Ta2P3 [P-6m2] by DFT (r2SCAN) -> formation energy -0.72 eV/atom